First-principles data

Q: What does LDA give for a v(Ge)^0 center (site 5 of 8) in ordered Sn0.1875Si0.3125Ge0.5 in P1, #1 (32-atom simulation cell)?
A: The theoretical gap between filled and empty levels is 0.000 eV.